| Crystal | Space group | Method | Result |
|---|---|---|---|
| Y$_{2}$Ru$_{2}$Zn$_{2}$C | C2/m | r2SCAN | maximum ρλ over the transport axes 26.6 ×10⁻¹⁶ Ω m² |
| BaCaCuSb$_{2}$ | Cmc2$_{1}$ | r2SCAN+rVV10 | maximum ρλ over the transport axes 69.4 ×10⁻¹⁶ Ω m² |
| Tb2Mg3Ni2 | Cmmm | r2SCAN | maximum ρλ over the transport axes 16.3 ×10⁻¹⁶ Ω m² |
| CoNi$_{4}$Ir$_{2}$ | C2/m | r2SCAN | maximum ρλ over the transport axes 13.2 ×10⁻¹⁶ Ω m²; spin polarization of the current 16 % |
| MgZr$_{3}$ | I4/mmm | r2SCAN | maximum ρλ over the transport axes 31.5 ×10⁻¹⁶ Ω m² |
| MgZnGe | Pnma | r2SCAN | maximum ρλ over the transport axes 36.8 ×10⁻¹⁶ Ω m² |
| ErRhIn | P$\bar{6}$2m | r2SCAN | maximum ρλ over the transport axes 25.3 ×10⁻¹⁶ Ω m² |
| Sc$_{2}$Zn$_{3}$Ge | Fmmm | r2SCAN | maximum ρλ over the transport axes 21.4 ×10⁻¹⁶ Ω m²; spin polarization of the current 19 % |